Calculated properties

interstitial oxygen in amorphous InGaZnO4 quenched at 3 K/ps, per-site values, averaged by r²SCAN + transition-state theory (remark: a learned potential made the glass; not checked against measurements; it may sooner change its charge at some sites; a lower hop is often missed) → log10 of the excess O²⁻ hopping rate in s⁻¹ over the lowest barrier, charge state -2, at 100 °C 2.7, log10 of the excess O²⁻ hopping rate in s⁻¹ over the lowest barrier, charge state -2, at 250 °C 5.5, log10 of the excess O²⁻ hopping rate in s⁻¹ over the lowest barrier, charge state -2, at 400 °C 7.1